Calculated properties

GGA-PBEsol gives tellurium at the arsenic position (Te<sub>As</sub>) in tetragonal BaZn<sub>2</sub>As<sub>2</sub> (site fraction 1/10) (remark: doubtful) a density of states within about 0.4 eV of the Fermi energy of 0.118 states/eV per atom.

RPBE predicts that rock-salt hafnium nitride has a density of states within about 0.4 eV of the Fermi energy of 0.305 states/eV per atom.